Computed values

| Formula | System | Theory | Remark | Result |
|---|---|---|---|---|
| low-cristobalite SiO2(101) with 4.9 single silanol groups per square nanometre | reaction O-H* + AlMe3 → O-AlMe2* + CH4 (first ligand exchange), cell cross-section 1.63 nm² parallel to the surface | transition-state theory on RPBE//r2SCAN+rVV10 | r2SCAN+rVV10 missed its lab check on barriers | log10(rate/s⁻¹) per free site from the gas at 1 Torr, 200 °C -2.3; log10(rate/s⁻¹) per free site from the gas at 1 Torr, 300 °C -1.9; log10(rate/s⁻¹) per free site from the gas at 1 Torr, 400 °C -1.7; base-10 logarithm of the rate constant (s⁻¹) at 100 °C, with the adsorbed state as the initial state 8.8; base-10 logarithm of the rate constant (s⁻¹) at 200 °C, with the adsorbed state as the initial state 9.7 |
| clean Si(001)-2x1 | reaction GeH4(g) → GeH3* + H* (dissociative adsorption) at facing atoms of two dimer rows (bare Si and bare Si), cell cross-section 2.36 nm² parallel to the surface | transition-state theory on RPBE//r2SCAN+rVV10 | r2SCAN+rVV10 missed its lab check on barriers; a state with two lone dangling bonds may have a lower, spin-polarized form | log10(rate/s⁻¹) per free site from the gas at 1 Torr, 600 °C 0.7; log10(rate/s⁻¹) per free site from the gas at 1 Torr, 800 °C 1.1; log10(rate/s⁻¹) per free site from the gas at 1 Torr, 1000 °C 1.4 |